free-standing (100) slab of antipolar orthorhombic (Pbca) Hf₀.₅Zr₀.₅O₂ with 2 cation layers, hkl relative to a 10.0 Å × 5.2 Å × 5.1 Å cell, alternating Hf and Zr cation planes, unpassivated
functional: r2SCAN+rVV10
remark: not checked against measurements; it may have no barrier to the lower form; only metastable
surface energy (mean of both faces): 2.06 J/m2
energy relative to the bulk monoclinic (P21/c) phase: 1724.7 meV per cation
energy above the lowest structure found for this film: 340 meV per cation
magnitude of the difference between its faces' vacuum levels: 0.00 eV

vacuum-separated ZrO₂ (010) slab containing 2 cation planes and constructed from the non-centrosymmetric orthorhombic structure (space group Pca2_1), bulk polarization along c, pristine surfaces
functional: HSE06 on r2SCAN+rVV10 geometries
remark: not checked against measurements; it may have no barrier to the lower form; only metastable
surface energy (mean of both faces): 1.57 J/m2
energy relative to the bulk monoclinic (P21/c) phase: 1378.3 meV per cation